Simulation summary

When Au2NaKSe2 [Amm2, #38] is calculated with HSE06 hybrid DFT, the transverse speed of sound in a polycrystal is 0.939 km/s and the elastic Debye temperature is 100.6 K.
We ran DFT (PBEsol) on Ga [R-3m] and found that its lowest optical phonon at the zone centre (negative if imaginary) is 27.87 cm⁻¹.
We ran DFT (PBEsol) on Al7P2As3N2 [R3m] (remark: without LO-TO splitting) and found that its highest zone-center phonon is 682 cm⁻¹.
We ran HSE06 hybrid DFT on CuCoSr2 [R3m, #160] (remark: doubtful; without LO-TO splitting) and found that its highest zone-center phonon is 182 cm⁻¹.
When Zn2Mg2SSe3 [P3m1, #156] (+1% uniaxial deformation along [11-20]) is calculated with DFT (PBEsol), the energy relative to the unstrained cell is 0.406 meV/atom and the uniaxial stress, positive in tension is 0.555 GPa.
We ran MACE-MPA-0 (machine-learned potential) on GaAlSrB2O7 [R3, #146] (-1.5% (0001) biaxial strain) (remark: without LO-TO splitting) and found that its highest zone-center phonon is 1254 cm⁻¹.
When Sn2AlIn [P4/mmm, #123] is calculated with rev-vdW-DF2 (remark: doubtful), the mean Fermi velocity is 10.48 10⁵ m/s.
When CsK2I3 [P-3m1] is calculated with vdW-DF2, the formation energy is -1.83 eV per atom.
We ran r2SCAN meta-GGA on AlInSc2N4 [P4mm, #99] (+1.5% (001) biaxial strain) and found that its energy relative to the unstrained cell is 5.211 meV/atom and its mean in-plane stress, positive in tension is 5.090 GPa.
We ran PET-OMAD-S+D3(BJ) (machine-learned potential) on InBrCl2 [P1, #1] (remark: without LO-TO splitting) and found that its highest zone-center phonon is 276 cm⁻¹.
We ran DD-r²SCANH on InYS3 [Cmc21, #36] and found that its calculated band gap is 3.42 eV.
When TiZrAs [I4/mmm, #139] (at 15 GPa) is calculated with HSE06 hybrid DFT, the volume is 16.1 Å³ per atom.
When Fe2YGeSi [I4mm, #107] (+0.75% (001) biaxial strain) is calculated with DFT (PBEsol) (remark: without LO-TO splitting), the highest zone-center phonon is 430 cm⁻¹.
We ran HSE06+BSE on orthorhombic NbKO3 ((001)-plane biaxial strain: +2.4%, cell clamped out of plane) and found that its binding energy of the lowest direct exciton is 0.574 eV, its energy of the lowest bright exciton is 3.786 eV and its refractive index at 589 nm with excitons is 2.338. Experiment gives unstrained NbKO3 (Amm2) a refractive index of 2.3.
We ran PET-OMat-S (machine-learned potential) on SnPdYLi [F-43m, #216] and found that its bulk modulus is 81 GPa.
When SnVTa [Imma, #74] is calculated with HSE06 hybrid DFT, the density of states within about 0.4 eV of the Fermi level is 0.426 states/eV per atom.
We ran TASK on tetragonal TiPbO3 [P4mm, #99] (-0.75% uniaxial deformation along [110]) and found that its calculated smallest direct gap is 3.538 eV.
When CuGeAsTe [R3m, #160] is calculated with HSE06 hybrid DFT, the volume is 24.6 Å³ per atom.
When TaScO4 [C2/c, #15] (-3.6% (001) biaxial strain) is calculated with DFT (PBEsol), the lowest optical phonon at the zone centre (negative if imaginary) is 113.1 cm⁻¹.
When PtTiS2Se2 [P-3m1, #164] (at 4.5 GPa) is calculated with r²SCAN+D3(BJ), the volume is 18.5 Å³ per atom.
When Bi3GaZr2 [P-4m2, #115] is calculated with r²SCAN+rVV10, the density of states within about 0.2 eV of the Fermi level is 0.398 states/eV per atom.
When BaRbCO3F [P-6m2, #187] is calculated with HISS+SOC, the calculated band gap is 6.62 eV.
When HfAg2Cs2Se4 [C222, #21] is calculated with rSCAN, the hole mass (harmonic mean over directions) is 0.815 m_e.
We ran PET-OMat-S (machine-learned potential) on AlWV4 [P4/mmm, #123] and found that its volume is 14.2 Å³ per atom.